At the HSE06 level, an Al vacancy near the interface of Al2O3 on Al0.25Ga0.75N(0001) (0.8 Å into the Al0.25Ga0.75N from interface 1, the Ga face, (0001), of Al0.25Ga0.75N against Al2O3, at a site bonded to 3 N + 1 O) (remark: one site in one model; the defect moves or rebonds away from this site; includes a wider rearrangement of the stack; not converged with the cell's size; this method missed its lab check) shows a vertical charge transition level above the Al<sub>0.25</sub>Ga<sub>0.75</sub>N VBM (charge +4 → +3) of 1.10 eV, an ionic relaxation energy in charge state +3 after a vertical transition from charge state +4 of 0.83 eV, a vertical charge transition level above the Al<sub>0.25</sub>Ga<sub>0.75</sub>N VBM (charge +3 → +4) of -0.55 eV, an ionic relaxation energy in charge state +4 after a vertical transition from charge state +3 of 0.82 eV and a mass-weighted distortion ΔQ (+4/+3) of 2.2 amu^½ Å. At the HSE06 level, V_Ga near the interface of SiO<sub>2</sub> on the polar faces of Al<sub>0.25</sub>Ga<sub>0.75</sub>N (depth 5.8 Å into Al<sub>0.25</sub>Ga<sub>0.75</sub>N from interface 1 (metal-face Al<sub>0.25</sub>Ga<sub>0.75</sub>N(0001)/SiO<sub>2</sub> interface), bonded to 4 N) (remark: one site in one model; the defect moves or rebonds away from this site; not converged with the cell's size; an unsure charge correction; this method missed its lab check; includes rebonding) shows a vertical charge transition level above the Al<sub>0.25</sub>Ga<sub>0.75</sub>N VBM (charge +3 → +2) of 2.26 eV, an ionic relaxation energy in charge state +2 after a vertical transition from charge state +3 of 1.40 eV, a vertical charge transition level above the Al<sub>0.25</sub>Ga<sub>0.75</sub>N VBM (charge +2 → +3) of -0.06 eV, an ionic relaxation energy in charge state +3 after a vertical transition from charge state +2 of 0.91 eV and a mass-weighted distortion ΔQ (+3/+2) of 12.8 amu^½ Å.